DFT results

compound & case & theory & remark & result \\
\hline
InAlP2 (P-4m2) with Ge on 6.25% of the P sites (1.4×10²¹ cm⁻³) & ordered alloy, periodic array of neutral dopants, at the undoped r2SCAN lattice, no spin-orbit coupling & TASK on r²SCAN geometries & not checked against measurements; its carriers are neither clearly free nor bound; the valence band edge is ill-defined & shift on doping of the fourth-lowest level into which the valence band edge splits (minority spin) 0.682 eV; spectral weight of the fourth-lowest level into which the valence band edge splits (minority spin) 29 % \\
InGaZnO4 (R3m) with P on 11.1% of the Zn sites (1.4×10²¹ cm⁻³) & crystal with Ga and Zn in separate layers, periodic array of neutral dopants, at the undoped r2SCAN lattice, site symmetry m, no spin-orbit coupling & HSE06 on r²SCAN geometries & not checked against measurements; the host is distorted throughout the cell; another form is close in energy, and other methods may prefer it; the valence band edge is ill-defined & shift on doping of the fourth-lowest level into which the valence band edge splits 0.248 eV; spectral weight of the fourth-lowest level into which the valence band edge splits 13 % \\